Calculations on Ag1 Br3 Pb1 (R3c, no. 161) with r2SCAN+rVV10 yield a volumetric mass density of 5.92 g/cm³, an energy relative to competing phases of 36 meV atom⁻¹ and a cohesive energy of 2.91 eV atom⁻¹. Calculations on K1 La1 Sn1 (P4/nmm, no. 129) with r²SCAN yield a volumetric mass density of 3.63 g/cm³ and a cohesive energy of 3.14 eV atom⁻¹. With r2SCAN+rVV10, we obtain for Ba4ZrTi3O12 (R3m) a volumetric mass density of 6.15 g/cm³, an energy relative to competing phases of 4 meV atom⁻¹ and a cohesive energy of 6.72 eV atom⁻¹. With r2SCAN+rVV10, we obtain for Au1 Cl4 Cs1 Zn1 (C2, no. 5) a volumetric mass density of 4.13 g/cm³, an energy relative to competing phases of 79 meV atom⁻¹ and a cohesive energy of 3.01 eV atom⁻¹. With r²SCAN, we obtain for Cd2 Hg2 Na11 (C222, no. 21) a volumetric mass density of 3.10 g/cm³, an energy relative to competing phases of 10 meV atom⁻¹, a cohesive energy of 1.09 eV atom⁻¹ and a density of states at the Fermi level of 0.43 per eV per atom. With r²SCAN, we obtain for Ag1 Ca2 O6 Re1 (P2_1/c, no. 14) a volumetric mass density of 6.09 g/cm³ and a cohesive energy of 5.38 eV atom⁻¹. With r2SCAN+rVV10, we obtain for Hf1 Lu2 Se4 (Cmmm, no. 65) a volumetric mass density of 8.43 g/cm³, an energy relative to competing phases of 89 meV atom⁻¹, a cohesive energy of 5.61 eV atom⁻¹ and a density of states at the Fermi level of 0.42 per eV per atom. With r2SCAN+D3, we obtain for As2 S2 Ta1 (P3m1, no. 156) a volumetric mass density of 6.36 g/cm³, an energy relative to competing phases of 26 meV atom⁻¹ and a density of states at the Fermi level of 0.49 per eV per atom. With r²SCAN, we obtain for Zr4RhAs (I422) a volumetric mass density of 7.62 g/cm³, an energy relative to competing phases of 49 meV atom⁻¹, a cohesive energy of 5.98 eV atom⁻¹ and a density of states at the Fermi level of 0.73 per eV per atom. With r²SCAN, we obtain for C2 Ir1 La1 Th1 (I4mm, no. 107) a volumetric mass density of 10.34 g/cm³, an energy relative to competing phases of 230 meV atom⁻¹, a cohesive energy of 6.85 eV atom⁻¹ and a density of states at the Fermi level of 0.42 per eV per atom. With r2SCAN+rVV10, we obtain for Ba2H3I (P-3m1) a volumetric mass density of 4.82 g/cm³, an energy relative to competing phases of -12 meV atom⁻¹ and a cohesive energy of 3.23 eV atom⁻¹. With r²SCAN, we obtain for Fe1 P6 Pd1 (C2/m, no. 12) a volumetric mass density of 4.68 g/cm³, an energy relative to competing phases of 24 meV atom⁻¹, a cohesive energy of 4.02 eV atom⁻¹ and a density of states at the Fermi level of 0.04 per eV per atom. With r2SCAN+D4, we obtain for ZrGeTe4 (Cmc21) a volumetric mass density of 6.14 g/cm³ and an energy relative to competing phases of -28 meV atom⁻¹. With r²SCAN, we obtain for Eu3 Mg1 O8 Si2 (P2_1/c, no. 14) a volumetric mass density of 6.19 g/cm³, an energy relative to competing phases of -3 meV atom⁻¹ and a cohesive energy of 6.08 eV atom⁻¹. Calculations on NaBH4 (P42/nmc) with r2SCAN+rVV10 yield a volumetric mass density of 1.20 g/cm³, an energy relative to competing phases of -85 meV atom⁻¹ and a cohesive energy of 3.19 eV atom⁻¹. In experiments on NaBH4 (Fm-3m), the density is 1.07 g/cm³. With r²SCAN, we obtain for alpha-ZnP2O6 a volumetric mass density of 3.62 g/cm³, an energy relative to competing phases of -37 meV atom⁻¹ and a cohesive energy of 5.03 eV atom⁻¹. As measured, ZnP2O6 (amorphous) has a density of 2.88 g/cm³ (melt-quenched glass). With r²SCAN, we obtain for Al2 Ir1 Rh2 Zn1 (P4/mmm, no. 123) a volumetric mass density of 10.80 g/cm³, an energy relative to competing phases of -8 meV atom⁻¹, a cohesive energy of 5.38 eV atom⁻¹ and a density of states at the Fermi level of 0.19 per eV per atom. Calculations on Na2Be3O4 (C2) with r²SCAN yield a volumetric mass density of 2.79 g/cm³ and a cohesive energy of 5.20 eV atom⁻¹. With r2SCAN+D3, we obtain for cubic perovskite CsCaBr3 a volumetric mass density of 3.76 g/cm³ and an energy relative to competing phases of -13 meV atom⁻¹. Measurements on CsCaBr3 (Pm-3m) find a density of 3.72 g/cm³ (Eu2+-doped). With r²SCAN, we obtain for H3 Li1 O2 Sc2 (R3m, no. 160) a volumetric mass density of 2.96 g/cm³ and an energy relative to competing phases of 109 meV atom⁻¹. Calculations on Br4 Hg1 Pb1 (C2/m, no. 12) with rev-vdW-DF2 yield a volumetric mass density of 6.16 g/cm³ and an energy relative to competing phases of 35 meV atom⁻¹. With r²SCAN, we obtain for Bi1 Cu2 S4 Y1 (P3m1, no. 156) a volumetric mass density of 5.49 g/cm³, an energy relative to competing phases of 21 meV atom⁻¹ and a cohesive energy of 4.21 eV atom⁻¹. Calculations on NaLiAs2 (P21/c) with r²SCAN yield a volumetric mass density of 3.40 g/cm³, an energy relative to competing phases of 19 meV atom⁻¹ and a cohesive energy of 2.63 eV atom⁻¹. With r2SCAN+rVV10, we obtain for Ba1 O6 Sn1 Ti2 (R3m, no. 160) a volumetric mass density of 5.86 g/cm³, an energy relative to competing phases of 65 meV atom⁻¹ and a cohesive energy of 6.25 eV atom⁻¹. Calculations on Fe2 Mn1 (I4/mmm, no. 139) with r²SCAN yield a volumetric mass density of 7.53 g/cm³, an energy relative to competing phases of 101 meV atom⁻¹, a cohesive energy of 4.09 eV atom⁻¹ and a density of states at the Fermi level of 0.58 per eV per atom. Calculations on Br6 Hf1 Rb2 (P-3m1, no. 164) with r2SCAN+rVV10 yield a volumetric mass density of 4.70 g/cm³, an energy relative to competing phases of 17 meV atom⁻¹ and a cohesive energy of 3.76 eV atom⁻¹. With r2SCAN+rVV10, we obtain for CsBiTe (P4/nmm) a volumetric mass density of 6.24 g/cm³, an energy relative to competing phases of 234 meV atom⁻¹, a cohesive energy of 2.48 eV atom⁻¹ and a density of states at the Fermi level of 0.30 per eV per atom. Calculations on HfGePo (P4/nmm) with rev-vdW-DF2 yield a volumetric mass density of 10.40 g/cm³, an energy relative to competing phases of -12 meV atom⁻¹ and a density of states at the Fermi level of 0.23 per eV per atom. Calculations on Hg2 Mg1 S1 Se2 (Cmc2_1, no. 36) with GGA-PBE yield a volumetric mass density of 6.09 g/cm³, an energy relative to competing phases of 61 meV atom⁻¹ and a cohesive energy of 2.26 eV atom⁻¹. With r²SCAN, we obtain for La1 Mg1 Na1 O6 Te1 (R3, no. 146) a volumetric mass density of 5.67 g/cm³, an energy relative to competing phases of 12 meV atom⁻¹ and a cohesive energy of 5.01 eV atom⁻¹. Calculations on Cs1 Sb1 Zn1 (P6_3/mmc, no. 194) with r²SCAN yield a volumetric mass density of 4.85 g/cm³, an energy relative to competing phases of -82 meV atom⁻¹ and a cohesive energy of 2.08 eV atom⁻¹. With r²SCAN, we obtain for Ta2 Tc3 Zr1 (P-3m1, no. 164) a volumetric mass density of 12.59 g/cm³, a cohesive energy of 7.25 eV atom⁻¹ and a density of states at the Fermi level of 0.469 per eV per atom.